an optimally tuned hybrid (PBE-based) predicts that monoclinic AgAsO3 (space group C2/c, no. 15) has a tuned amount of Fock exchange in the short range of 42.5 % and a Wannier function spread (tuning orbital) of 0.78 Å².
an optimally tuned hybrid (PBE-based) predicts that orthorhombic MgGeN2 (space group Pna21, no. 33) has a tuned amount of Fock exchange in the short range of 24.5 % and a Wannier function spread (tuning orbital) of 1.35 Å².
an optimally tuned hybrid (PBE-based) gives Ag2GeTe2Se (space group Cmc21) a tuned amount of Fock exchange in the short range of 30.5 % and a Wannier function spread (tuning orbital) of 3.09 Å².
an optimally tuned hybrid (PBE-based) gives orthorhombic ZnGeN2 (space group Pna21) a tuned amount of Fock exchange in the short range of 22.3 % and a Wannier function spread (tuning orbital) of 1.44 Å².
an optimally tuned hybrid (PBE-based) gives rhombohedral Al2Sr3O6 (space group R32, no. 155) a tuned amount of Fock exchange in the short range of 31.5 % and a Wannier function spread (tuning orbital) of 1.15 Å².
an optimally tuned hybrid (PBE-based) predicts that vacancy-ordered double perovskite ZrCs2Cl6 has a tuned amount of Fock exchange in the short range of 43.2 % and a Wannier function spread (tuning orbital) of 1.87 Å².
an optimally tuned hybrid (PBE-based) predicts that orthorhombic SnAl2O5 (space group Cmcm, no. 63) has a tuned amount of Fock exchange in the short range of 32.6 % and a Wannier function spread (tuning orbital) of 0.87 Å².
an optimally tuned hybrid (PBE-based) predicts that orthorhombic ZnCu2SiSe4 (space group Pmn21, no. 31) has a tuned amount of Fock exchange in the short range of 26.2 % and a Wannier function spread (tuning orbital) of 4.17 Å².
an optimally tuned hybrid (PBE-based) predicts that triclinic RbSb2Se4 (space group P-1, no. 2) has a tuned amount of Fock exchange in the short range of 29.0 % and a Wannier function spread (tuning orbital) of 2.40 Å².
an optimally tuned hybrid (PBE-based) gives NbVO5 (space group P4/nmm) a tuned amount of Fock exchange in the short range of 20.9 % and a Wannier function spread (tuning orbital) of 1.20 Å².
an optimally tuned hybrid (PBE-based) predicts that tetragonal BeZnSe2 (space group I-42d, no. 122) has a tuned amount of Fock exchange in the short range of 35.5 % and a Wannier function spread (tuning orbital) of 2.68 Å².
an optimally tuned hybrid (PBE-based) gives trigonal Bi2BaO6 (space group P-31m, no. 162) a tuned amount of Fock exchange in the short range of 19.9 % and a Wannier function spread (tuning orbital) of 3.08 Å².
an optimally tuned hybrid (PBE-based) predicts that Mg2CdS3 (space group Fdd2) has a tuned amount of Fock exchange in the short range of 34.9 % and a Wannier function spread (tuning orbital) of 2.40 Å².
an optimally tuned hybrid (PBE-based) predicts that cubic BiIn27P26 (space group F-43m, no. 216) has a tuned amount of Fock exchange in the short range of 25.1 % and a Wannier function spread (tuning orbital) of 3.36 Å².
an optimally tuned hybrid (PBE-based) gives wurtzite-stannite HgCu2SiS4 a tuned amount of Fock exchange in the short range of 26.8 % and a Wannier function spread (tuning orbital) of 0.64 Å².
an optimally tuned hybrid (PBE-based) predicts that monoclinic ordered AgIn0.5Ga0.5TeSe (space group C2, no. 5) has a tuned amount of Fock exchange in the short range of 31.0 % and a Wannier function spread (tuning orbital) of 3.22 Å².
an optimally tuned hybrid (PBE-based) predicts that K2Pb2O3 (space group I213) has a tuned amount of Fock exchange in the short range of 23.9 % and a Wannier function spread (tuning orbital) of 4.26 Å².
an optimally tuned hybrid (PBE-based) predicts that monoclinic Al2InAs3 (space group Cc, no. 9) has a tuned amount of Fock exchange in the short range of 29.0 % and a Wannier function spread (tuning orbital) of 3.37 Å².
an optimally tuned hybrid (PBE-based) predicts that Cd2B2O5 (space group P-1) has a tuned amount of Fock exchange in the short range of 31.4 % and a Wannier function spread (tuning orbital) of 0.94 Å².
an optimally tuned hybrid (PBE-based) predicts that orthorhombic Sr2Si has a tuned amount of Fock exchange in the short range of 11.5 % and a Wannier function spread (tuning orbital) of 5.25 Å².
an optimally tuned hybrid (PBE-based) predicts that trigonal ordered AgGa0.5Al0.5O2 (space group P-3m1, no. 164) has a tuned amount of Fock exchange in the short range of 32.7 % and a Wannier function spread (tuning orbital) of 0.91 Å².
an optimally tuned hybrid (PBE-based) gives SrAgP (space group P63/mmc) a tuned amount of Fock exchange in the short range of 19.3 % and a Wannier function spread (tuning orbital) of 3.68 Å².
an optimally tuned hybrid (PBE-based) predicts that monoclinic In2ZnCu2S5 (space group Cm, no. 8) has a tuned amount of Fock exchange in the short range of 27.2 % and a Wannier function spread (tuning orbital) of 0.61 Å².
an optimally tuned hybrid (PBE-based) gives orthorhombic TaZn2N3 (space group Cmc21, no. 36) a tuned amount of Fock exchange in the short range of 19.4 % and a Wannier function spread (tuning orbital) of 2.78 Å².
an optimally tuned hybrid (PBE-based) predicts that KLi2As (space group Pmmn) has a tuned amount of Fock exchange in the short range of 35.2 % and a Wannier function spread (tuning orbital) of 3.30 Å².
an optimally tuned hybrid (PBE-based) predicts that monoclinic Ba2ZnP2O8 (space group C2/m, no. 12) has a tuned amount of Fock exchange in the short range of 35.0 % and a Wannier function spread (tuning orbital) of 0.93 Å².
an optimally tuned hybrid (PBE-based) gives monoclinic Cu2Ba2O3 (space group C2/m, no. 12) a tuned amount of Fock exchange in the short range of 27.9 % and a Wannier function spread (tuning orbital) of 1.69 Å².
an optimally tuned hybrid (PBE-based) gives tetragonal ordered AgIn0.5Ga0.5Se2 (space group I-4, no. 82) a tuned amount of Fock exchange in the short range of 30.7 % and a Wannier function spread (tuning orbital) of 2.53 Å².
an optimally tuned hybrid (PBE-based) predicts that monoclinic Mg2Te3O8 (space group C2/c, no. 15) has a tuned amount of Fock exchange in the short range of 25.7 % and a Wannier function spread (tuning orbital) of 1.14 Å².
an optimally tuned hybrid (PBE-based) predicts that ilmenite-type MgSnO3 (space group R-3) has a tuned amount of Fock exchange in the short range of 27.4 % and a Wannier function spread (tuning orbital) of 0.90 Å².
an optimally tuned hybrid (PBE-based) gives spinel In2ZnO4 (space group Fd-3m, no. 227) a tuned amount of Fock exchange in the short range of 23.2 % and a Wannier function spread (tuning orbital) of 1.41 Å².
an optimally tuned hybrid (PBE-based) gives orthorhombic ordered Ba0.5Ca0.5Ga2O4 (space group Imm2, no. 44) a tuned amount of Fock exchange in the short range of 28.2 % and a Wannier function spread (tuning orbital) of 1.13 Å².